With r2SCAN, we obtain for monoclinic Nb2ZrSnS8 [P2/m, monoclinic] a density of states within about 0.4 eV of the Fermi level of 0.424 states/eV per atom.

With MS1, we obtain for a neutral Ga-on-Al antisite in CaGa3Al [I4mm] (25-atom cell) a density of states within about 0.4 eV of the Fermi level of 0.222 states/eV per atom.

Calculations on orthorhombic Al3GaFe4 [Pmmm, orthorhombic] with vdW-DF2 yield a density of states within about 0.4 eV of the Fermi level of 1.138 states/eV per atom, a spin polarisation near the Fermi level of -48.28 % and a largest spin moment on one atom of 0.875 μB.

With r²SCAN+rVV10, we obtain for the point defect Ag(Pd) in FeSi-type AlPd (1/16 substitution) a density of states within about 0.4 eV of the Fermi level of 0.209 states/eV per atom.

Calculations on rhombohedral Al7Ag [R-3m, rhombohedral] with mBEEF yield a density of states within about 0.4 eV of the Fermi level of 0.340 states/eV per atom.

Calculations on tetragonal Co2CuTe4 [I41/amd, tetragonal] with r²SCAN-L yield a density of states within about 0.4 eV of the Fermi level of 0.391 states/eV per atom.

Calculations on cubic NiRuHfSc [F-43m, cubic] with optPBE-vdW yield a density of states within about 0.4 eV of the Fermi level of 0.652 states/eV per atom.

Calculations on the point defect Ni(Ge) in cubic Fe3Ge [Fm-3m, cubic] (1/8 substitution) with r2SCAN yield a density of states within about 0.4 eV of the Fermi level of 0.804 states/eV per atom, a spin polarisation near the Fermi level of -54.95 %, a net spin moment of the cell of 60.5 μB and a largest spin moment on one atom of 2.740 μB.

Calculations on Nb6PdGa [Pm-3] with r²SCAN+rVV10 yield a density of states within about 0.4 eV of the Fermi level of 1.176 states/eV per atom.

With r2SCAN, we obtain for a neutral He interstitial in UIrSi [Pnma] (24-atom cell) a density of states within about 0.4 eV of the Fermi level of 0.937 states/eV per atom, a spin polarisation near the Fermi level of 36.59 %, a net spin moment of the cell of 14.02 μB and a largest spin moment on one atom of 1.925 μB.

With r²SCAN+rVV10, we obtain for the point defect Zn(Cu) in tetragonal CuIr2Ti [P4/mmm, tetragonal] (1/8 substitution) a density of states within about 0.4 eV of the Fermi level of 0.664 states/eV per atom.

Calculations on the point defect Pb(Mg) in tetragonal SnTiMg2 [P4/mmm, tetragonal] (1/16 substitution) with PBEsol yield a density of states within about 0.4 eV of the Fermi level of 0.710 states/eV per atom.

With PBEsol, we obtain for In substituting for Sn (site 1 of 4) in Au3CuSn4 [P-3m1] (1 in 24) a density of states within about 0.4 eV of the Fermi level of 0.348 states/eV per atom.

With r²SCAN+SOC, we obtain for tetragonal Al6NiIrRu4 [P4mm, tetragonal] a density of states within about 0.4 eV of the Fermi level of 0.506 states/eV per atom.

With r2SCAN, we obtain for VNi14Ga [P4/mmm] (remark: doubtful) a density of states within about 0.4 eV of the Fermi level of 0.995 states/eV per atom, a spin polarisation near the Fermi level of -64.12 % and a largest spin moment on one atom of 0.957 μB.

Calculations on the neutral point defect H(i) in monoclinic In2Cu9Sc [C2/m, monoclinic] (36 atoms per supercell) with r²SCAN+rVV10+SOC yield a density of states within about 0.4 eV of the Fermi level of 0.426 states/eV per atom.

With SCAN, we obtain for the point defect Se(O) in cubic FeBaO3 (16.7% Se substitution) a density of states within about 0.4 eV of the Fermi level of 0.160 states/eV per atom, a spin polarisation near the Fermi level of 47.24 %, a net spin moment of the cell of 8.002 μB and a largest spin moment on one atom of 3.397 μB.

Calculations on the neutral point defect V(Ir) (next to 10 Ir and 2 Si) in cubic Ir7Si [Fm-3m, cubic] (32 atoms per supercell) with HSEsol (remark: doubtful: the k-mesh, or the interpolation on it, may be too coarse) yield a density of states within about 0.4 eV of the Fermi level of 0.511 states/eV per atom.

Calculations on a neutral Ga vacancy (next to 8 Ta) in Ta6Ga5 [P63/mmc] (44-atom cell) with r2SCAN yield a density of states within about 0.4 eV of the Fermi level of 0.415 states/eV per atom.

Calculations on the neutral point defect V(W) in tetragonal Mo2WTa [P4/mmm, tetragonal] (32 atoms per supercell) with r2SCAN yield a density of states within about 0.4 eV of the Fermi level of 0.616 states/eV per atom.

Calculations on Sb substituting for Si in TaSi2 [P3212] (1 in 18) with TASK yield a density of states within about 0.4 eV of the Fermi level of 0.263 states/eV per atom.

With HSE06, we obtain for the point defect Ga(In) in cubic In2Pt [Fm-3m, cubic] (1/16 substitution) a density of states within about 0.4 eV of the Fermi level of 0.365 states/eV per atom.

Calculations on Sn substituting for Mg in Ca4MgIn3 [R-3m] (1 in 4) with r2SCAN yield a density of states within about 0.4 eV of the Fermi level of 0.450 states/eV per atom.

With HSE06, we obtain for the neutral point defect Nb(Ta) in cubic IrNbTaTi [F-43m, cubic] (32 atoms per supercell) a density of states within about 0.4 eV of the Fermi level of 0.723 states/eV per atom.